Q: What does optB88-vdW//rev-vdW-DF2 give for the elementary step SiHN(C(CH3)(NCH3))(CH3)* → SiN(C(CH3)(NCH3))(CH3)* + H* on the (111) surface of iridium (remark: not checked against measurements)?
A: The reaction energy (each species adsorbed separately) is 0.08 eV.